Simulation summary

Q: What does PBEsol ΔSCF on r²SCAN+rVV10 geometries give for a Cl atom (bonded to Nb; Cl-Nb 2.26 Å) of intact adsorbed NbCl5 on am-SiO2 with a surface OH concentration of 4.1 per nm² (coverage 0.69 per nm²) (remark: its lab check passed, but had no case like this; one small patch, and a learned potential made the glass; the surface is metastable, as it has a lower form)?
A: The BE(Cl 2p3/2) relative to E_vac of the surface prior to adsorption (single-line experimental calibration) is 205.00 eV.

Q: What does r²SCAN ΔSCF on r²SCAN+rVV10 geometries give for a Cl atom (bonded to Mo, and to Si of the surface; one of 2 alike) of intact adsorbed MoOCl4 on clean (010)-oriented NiSi surface (Pnma convention, b shorter than a and c) (coverage 0.89 per nm²) (remark: its lab check passed, but had no case like this; the thin slab distorts; the surface is metastable, as it has a lower form; at best metastable, as a reacted form is lower)?
A: The Cl 2p3/2 core-electron binding energy (CEBE) from EF on a scale anchored to one measured line is 199.00 eV.

Q: What does r²SCAN ΔSCF on r²SCAN+rVV10 geometries give for a Cl atom (bonded to W; one of 4 alike) of intact adsorbed WOCl4 on am-Al2O3 with a surface OH concentration of 7.2 per nm² (coverage 0.90 per nm²) (remark: its lab check passed, but had no case like this; one small patch, and a learned potential made the glass; the surface is metastable, as it has a lower form; a bond of the surface opens)?
A: The BE(Cl 2p3/2) relative to E_vac of the surface prior to adsorption (single-line experimental calibration) is 204.16 eV.

Q: What does RPBE ΔSCF on r²SCAN+rVV10 geometries give for a Cl atom (bonded to 3 Cu of the surface) of the adsorbed product of the step HfCl4 → HfCl3* + Cl* on pristine Cu(111) (coverage 1.14 per nm²) (remark: its lab check passed, but had no case like this; the product may have lower forms)?
A: The Cl 2p3/2 core-electron binding energy (CEBE) from EF on a scale anchored to one measured line is 198.37 eV.

Task: estimate the r²SCAN ΔSCF on r²SCAN+rVV10 geometries result for a Cl atom (in ClMoO2; bonded to Mo) of the adsorbed product of the step O-H* + MoO2Cl2 → O-MoO2Cl* + HCl on O-terminated TiN(111) (1 ML of O on the sites of the next N layer, with H on one third of the O atoms) (coverage 1.08 per nm²) (remark: its lab check passed, but had no case like this; an idealized termination; the product may have lower forms).
Answer: Cl 2p3/2 core-electron binding energy (CEBE) from EF on a scale anchored to one measured line 199.02 eV

Task: estimate the RPBE ΔSCF on r²SCAN+rVV10 geometries result for a Cl atom (bonded to 3 Mo of the surface) of reacted HfCl4 (split into Cl3Hf (on Mo and O) and Cl (on Mo)) on Mo(110), with half a layer of O in threefold hollows (2×1) (coverage 0.89 per nm²) (remark: its lab check passed, but had no case like this; other products may be lower).
Answer: Cl 2p3/2 core-electron binding energy (CEBE) from EF on a scale anchored to one measured line 198.89 eV

Q: What does r²SCAN ΔSCF on r²SCAN+rVV10 geometries give for a Cl atom (bonded to Si, and to Hf of the surface; one of 2 alike) of intact adsorbed SiCl4 on bare monoclinic-phase HfO2 (-111) substrate (coverage 0.76 per nm²) (remark: its lab check passed, but had no case like this; at best metastable, as a reacted form is lower)?
A: The BE(Cl 2p3/2) relative to E_vac of the surface prior to adsorption (single-line experimental calibration) is 204.44 eV.

Task: estimate the RPBE ΔSCF on r²SCAN+rVV10 geometries result for a Cl atom (in ClMoO2; bonded to Mo) of the adsorbed product of the step MoO2Cl2 → MoO2Cl* + Cl* on bare Rh(111) (coverage 1.01 per nm²) (remark: its lab check passed, but had no case like this; the product may have lower forms).
Answer: Cl 2p3/2 core-electron binding energy (CEBE) from EF on a scale anchored to one measured line 198.45 eV

Task: estimate the r²SCAN ΔSCF on r²SCAN+rVV10 geometries result for a Cl atom (bonded to Zr; one of 2 alike) of gaseous dichlorobis(cyclopentadienyl)zirconium (ZrCp2Cl2) (isolated molecule) (remark: its lab check passed, but lacked some of these elements).
Answer: Cl 2p3/2 photoelectron peak position on a vacuum-referenced binding-energy scale calibrated with one experimental line 204.10 eV, Cl 2p3/2 core-level shift (CLS) from the line of Cl bound to H in gas-phase HCl -3.29 eV, Cl 2p3/2 initial-state shift vs. H-bound Cl in HCl(g) -1.53 eV and final-state contribution to the Cl 2p3/2 core-level shift relative to Cl bonded to H in gas-phase HCl -1.76 eV

Q: What does HSE06 ΔSCF on r²SCAN+rVV10 geometries give for a Cl atom (bonded to In; one of 3 alike) of intact adsorbed InCl3 on (0001)-oriented β-Si3N4 with surface concentrations of 6.0 × 10¹⁴ NH2/cm² and 6.0 × 10¹⁴ NH/cm² (coverage 0.67 per nm²) (remark: its lab check passed, but had no case like this)?
A: The BE(Cl 2p3/2) relative to E_vac of the surface prior to adsorption (single-line experimental calibration) is 202.90 eV.

Task: estimate the HSE06 ΔSCF on r²SCAN+rVV10 geometries result for a Cl atom (bonded to Ga of the surface; accepting 2 H bonds from O) of reacted SiCl4 (split into Cl3Si (on O) and Cl (on Ga)) on am-InGaZnO4 with a surface OH concentration of 6.9 per nm² (coverage 0.86 per nm²) (remark: its lab check passed, but had no case like this; one small patch, and a learned potential made the glass; the surface is metastable, as it has a lower form; other products may be lower).
Answer: BE(Cl 2p3/2) relative to E_vac of the surface prior to adsorption (single-line experimental calibration) 203.04 eV

Task: estimate the r²SCAN ΔSCF on r²SCAN+rVV10 geometries result for a Cl atom (bonded to Ta; Cl-Ta 2.28 Å; one of 2 alike) of intact adsorbed TaCl5 on Ir(111), with a quarter layer of O in fcc hollows (2×2) (coverage 0.98 per nm²) (remark: its lab check passed, but had no case like this; at best metastable, as a reacted form is lower; a bond of the surface opens).
Answer: Cl 2p3/2 core-electron binding energy (CEBE) from EF on a scale anchored to one measured line 198.18 eV

Task: estimate the PBEsol ΔSCF on r²SCAN+rVV10 geometries result for a Cl atom (bonded to Ti of the surface) of reacted SiHCl3 (split into Cl2HSi (on Si and Ti) and Cl (on Ti)) on clean C54 TiSi2(001) surface (coverage 0.64 per nm²) (remark: its lab check passed, but had no case like this; the thin slab distorts; the surface is metastable, as it has a lower form; other products may be lower).
Answer: Cl 2p3/2 core-electron binding energy (CEBE) from EF on a scale anchored to one measured line 198.21 eV

Task: estimate the PBEsol ΔSCF on r²SCAN+rVV10 geometries result for a Cl atom (in Cl3Ti; bonded to Ti) of the adsorbed product of the step TiCl4 → TiCl3* + Cl* on (2×2)-O/Ru(0001) (0.25 ML, hcp hollow) (coverage 0.99 per nm²) (remark: its lab check passed, but had no case like this; the product may have lower forms).
Answer: Cl 2p3/2 core-electron binding energy (CEBE) from EF on a scale anchored to one measured line 198.13 eV

Task: estimate the r²SCAN ΔSCF on r²SCAN+rVV10 geometries result for a surface Cl atom (bonded to Hf of the adsorbate; 2.1 Å above the adsorbate-free surface's top heavy atom) beside reacted HfF4 (turned into ClF4Hf (with Cl from the slab, on Si)) on Cl-terminated Si(100)-(2×1) (one Cl per dimer atom) (coverage 0.85 per nm²) (remark: its lab check passed, but had no case like this; other products may be lower).
Answer: BE(Cl 2p3/2) relative to E_vac of the surface prior to adsorption (single-line experimental calibration) 204.15 eV

Task: estimate the r²SCAN ΔSCF on r²SCAN+rVV10 geometries result for a Cl atom (bonded to Mo, and to Al of the surface; one of 2 alike) of intact adsorbed MoO2Cl2 on pristine Al(111) (coverage 0.91 per nm²) (remark: its lab check passed, but had no case like this; partly dissociated, with a bond stretched by over 18%; at best metastable, as a reacted form is lower).
Answer: Cl 2p3/2 core-electron binding energy (CEBE) from EF on a scale anchored to one measured line 198.57 eV